Q: What does PBE give for L12 NbZn3 [Pm-3m]?
A: The elastic tensor component C44 is 87.39 GPa, the Poisson's ratio (Voigt–Reuss–Hill average) is 0.254, the polycrystalline longitudinal sound velocity is 5.234 km s⁻¹, the aggregate shear-wave velocity V_S is 3.006 km s⁻¹ and the θ_D from the mean sound velocity is 400.1 K.

Q: What does PBE give for Ca2RuNbO6 [I4/m]?
A: The density ρ is 5.072 g/cm³, the mean nearest-neighbour distance is 2.085 Å, the lattice constant a is 5.512 Å, the c-axis lattice parameter is 7.977 Å and the average distance from the Ca site to its 12 nearest neighbors is 2.792 Å.

Q: What does PET-OMat-S (machine-learned potential) give for monoclinic ordered In0.5Ga0.5P [Cm] (biaxial ε_∥ = +1%, (001) plane)?
A: The volume is 23.8 Å3/atom.

Task: estimate the PBEsol result for magnetite (Fe3O4) [Fd-3m] (under uniaxial strain of -1% in the [001] direction).
Answer: net magnetic moment μ 0.57 μ_B/atom
In the lab, unstrained Fe3O4 (Fd-3m) shows a saturation moment per atom of 0.6 μB (0 K).

Q: What does PET-OMat-S (machine-learned potential) give for orthorhombic FeCo2Pd [Pmmm]?
A: The volume is 12.3 Å3/atom.

Q: What does PBEsol give for monoclinic YInGa4Al2N8 [Pm] (under uniaxial strain of -1.2% in the [100] direction)?
A: The conduction-band effective mass is 0.19 mₑ.

Q: What does PBE give for Hf2AgCd [P4mm] (+3% biaxial strain in the (001) plane, other dimensions held)?
A: The density of states within about 0.2 eV of the Fermi energy is 0.339 states/eV per atom, the avg. Fermi velocity v_F is 5.184 10⁵ m/s, the strain energy is 22.24 meV/atom and the mean biaxial stress (tension positive) is 5.386 GPa.

Task: estimate the PBEsol+D3(BJ) result for trigonal Cd2HgTe3 [P3m1].
Answer: elastic tensor component C33 73.63 GPa, elastic tensor component C44 9.99 GPa, Poisson's ratio (Voigt–Reuss–Hill average) 0.384, polycrystalline longitudinal sound velocity 3.127 km s⁻¹, aggregate shear-wave velocity V_S 1.356 km s⁻¹ and θ_D from the mean sound velocity 142.6 K